First-principles data

crystal, symmetry, theory, remark, energy relative to the composition-weighted average of Pb4SSeTe2 and Sn4SSeTe2 in their P4mm forms [meV/atom]
tetragonal SnPb7S2Se2Te4, "I4mm, #107", rMS-RPBEl, doubtful: it includes the strain energy of another functional's geometry, -2.741
tetragonal Sn3PbSSeTe2, "I4mm, #107", rMS-RPBEl, doubtful: it includes the strain energy of another functional's geometry, 2.221